Simulation summary

At the PET-OMat, harmonic, on a structure that the potential relaxed and DFT didn't level, Cu3O4Zn (P-4m2, No. 115) shows a lowest Γ-point optical phonon frequency from a machine-learned potential (negative if imaginary) of 5 1/cm, a highest Γ-point phonon frequency without LO-TO splitting (machine-learning potential) of 603 1/cm, a lowest phonon frequency at cell-doubling wavevectors from a machine-learning potential (negative if imaginary) of 2 1/cm, a frequency of the most unstable phonon mode with a machine-learned interatomic potential (negative, or 0 if all modes are stable) of 0 1/cm, a maximum phonon frequency (machine-learning potential) of 603 1/cm and a first moment of the normalised phonon DOS from a machine-learned potential of 295 1/cm.
According to PET-MAD, harmonic, on a structure that the potential relaxed and DFT didn't, NbP5Ti3 (P3m1, No. 156) has a lowest Γ-point optical phonon frequency from a machine-learned potential (negative if imaginary) of -94 1/cm, a highest Γ-point phonon frequency without LO-TO splitting (machine-learning potential) of 486 1/cm, a lowest phonon frequency at cell-doubling wavevectors from a machine-learning potential (negative if imaginary) of -94 1/cm, a frequency of the most unstable phonon mode with a machine-learned interatomic potential (negative, or 0 if all modes are stable) of -94 1/cm and a maximum phonon frequency (machine-learning potential) of 486 1/cm.
According to PET-OMat, harmonic, on a structure that the potential relaxed and DFT didn't, O2Sr3 (P4/mmm, No. 123) has a lowest Γ-point optical phonon frequency from a machine-learned potential (negative if imaginary) of 10 1/cm, a highest Γ-point phonon frequency without LO-TO splitting (machine-learning potential) of 406 1/cm, a lowest phonon frequency at cell-doubling wavevectors from a machine-learning potential (negative if imaginary) of -4 1/cm and a maximum phonon frequency (machine-learning potential) of 414 1/cm.
At the PET-MAD, harmonic, on a structure that the potential relaxed and DFT didn't level, AgLaMgSe3 (Pnma, No. 62) shows a lowest Γ-point optical phonon frequency from a machine-learned potential (negative if imaginary) of 28 1/cm, a highest Γ-point phonon frequency without LO-TO splitting (machine-learning potential) of 248 1/cm, a lowest phonon frequency at cell-doubling wavevectors from a machine-learning potential (negative if imaginary) of 16 1/cm, a frequency of the most unstable phonon mode with a machine-learned interatomic potential (negative, or 0 if all modes are stable) of 0 1/cm, a maximum phonon frequency (machine-learning potential) of 256 1/cm and a first moment of the normalised phonon DOS from a machine-learned potential of 126 1/cm.
According to PET-OMat, harmonic, on a structure that the potential relaxed and DFT didn't, Co2PtSc (P4mm, No. 99) has a lowest Γ-point optical phonon frequency from a machine-learned potential (negative if imaginary) of 9 1/cm, a highest Γ-point phonon frequency without LO-TO splitting (machine-learning potential) of 310 1/cm, a lowest phonon frequency at cell-doubling wavevectors from a machine-learning potential (negative if imaginary) of -23 1/cm, a frequency of the most unstable phonon mode with a machine-learned interatomic potential (negative, or 0 if all modes are stable) of -23 1/cm and a maximum phonon frequency (machine-learning potential) of 310 1/cm.
According to PET-MAD, harmonic, on a structure that the potential relaxed and DFT didn't, MgMoO (P4/nmm, No. 129) has a lowest Γ-point optical phonon frequency from a machine-learned potential (negative if imaginary) of 15 1/cm, a highest Γ-point phonon frequency without LO-TO splitting (machine-learning potential) of 762 1/cm, a lowest phonon frequency at cell-doubling wavevectors from a machine-learning potential (negative if imaginary) of 7 1/cm, a frequency of the most unstable phonon mode with a machine-learned interatomic potential (negative, or 0 if all modes are stable) of 0 1/cm, a maximum phonon frequency (machine-learning potential) of 762 1/cm and a first moment of the normalised phonon DOS from a machine-learned potential of 304 1/cm.
According to PET-MAD, harmonic, on a structure that the potential relaxed and DFT didn't, Lu2O5Zn2 (C2/m, No. 12) has a lowest Γ-point optical phonon frequency from a machine-learned potential (negative if imaginary) of 74 1/cm, a highest Γ-point phonon frequency without LO-TO splitting (machine-learning potential) of 628 1/cm, a lowest phonon frequency at cell-doubling wavevectors from a machine-learning potential (negative if imaginary) of 43 1/cm, a frequency of the most unstable phonon mode with a machine-learned interatomic potential (negative, or 0 if all modes are stable) of 0 1/cm, a maximum phonon frequency (machine-learning potential) of 647 1/cm and a first moment of the normalised phonon DOS from a machine-learned potential of 301 1/cm.
At the PET-OMat, harmonic, on a structure that the potential relaxed and DFT didn't level, Ag2Fe2O5Zr (P-1, No. 2) shows a lowest Γ-point optical phonon frequency from a machine-learned potential (negative if imaginary) of 8 1/cm, a highest Γ-point phonon frequency without LO-TO splitting (machine-learning potential) of 755 1/cm, a lowest phonon frequency at cell-doubling wavevectors from a machine-learning potential (negative if imaginary) of 5 1/cm, a frequency of the most unstable phonon mode with a machine-learned interatomic potential (negative, or 0 if all modes are stable) of 0 1/cm, a maximum phonon frequency (machine-learning potential) of 755 1/cm and a first moment of the normalised phonon DOS from a machine-learned potential of 291 1/cm.